First-principles data

We ran a learned potential (on structures that it relaxed and DFT didn't) on Co7Li16Cs16BO32 [P1, triclinic] (ion: Li, by: vacancy, directions: 1) and found that its E_m(V_Li) along the lowest-barrier path (MLIP) is 0.86 eV.
We ran r2SCAN+rVV10 on Hg15Se2 [P-3m1] and found that its magnetic moment per atom is 0.0 μB/atom.
We ran r2SCAN+rVV10 on CaK2Si4O10 [P-1, triclinic] and found that its mean surface energy of the equilibrium morphology is 0.99 J/m^2, its relative area of the most exposed facet family in the Wulff construction is 24 %, its ECS flatness is 1.38, its elongation of the equilibrium crystal habit is 1.13, its Wulff crystal sphericity is 0.90 and its formation energy of a 5-nanometer particle is -2.874 eV/atom.
We ran r2SCAN+rVV10 on the (100) surface of PdPtSb2Se2 [P21] and found that its specific surface energy is 0.5 J/m^2.
We ran r²SCAN on a (11-22) slab of Ba23ZnSb8B8O24 [P3m1, trigonal] and found that its specific surface energy is 0.7 J/m^2.
When ZnNaAs [P4/nmm, tetragonal] is calculated with HSE, the formation energy per atom is -0.5 eV/atom.
When PbSbTeSeI [P321, trigonal] (scheme: MBD-FI, parts: layers) is calculated with HSE06 without dispersion (on r2SCAN+rVV10's structures), the HSE06 interlayer binding energy without van der Waals correction is -0.7 meV Å⁻².
We ran the Wannier-Mott model (on r2SCAN's masses and permittivity) on ordered Sn0.75Ge0.25Se [Pmc21, orthorhombic] (remark: by the Wannier-Mott model) and found that its calculated electron–hole binding energy counted in the optical gap E_opt is 0.01 eV.
When a (21-30) slab of Sn2In3Zn2N7 [P3, trigonal] is calculated with r2SCAN+rVV10, the specific surface energy is 1.7 J/m^2.
We ran r2SCAN+rVV10 on Cs2ZnInBi2 [Ibam] and found that its crystallographic density D_x is 6.29 g/cm3, its signed distance to the hull of all other phases (positive above) is 29 meV atom⁻¹, its cohesion energy is 2.23 eV/atom and its density of states at the Fermi level is 0.12 per eV per atom.
We ran r²SCAN on Rh6InAl4Sn [P4/mmm] and found that its bulk modulus K is 196 GPa.
When B5O3N3 [P-62m] is calculated with r²SCAN, the magnetic moment per atom is 0.0 μB/atom.